Calculated properties

At the PBEsol level, ZrHfO4 (space group P21/c) (-2.25% uniaxial strain along [001]) shows an energy difference ΔE with respect to the unstrained lattice of 3.405 meV atom⁻¹ and a longitudinal stress in uniaxial tension (+) or compression (−) of -3.737 GPa.

According to LDA, Na<sub>2</sub>KCl<sub>3</sub> (space group Immm, #71) (+3% uniaxial strain along [100]) has an energy difference ΔE with respect to the unstrained lattice of 2.011 meV atom⁻¹ and a longitudinal stress in uniaxial tension (+) or compression (−) of 0.934 GPa.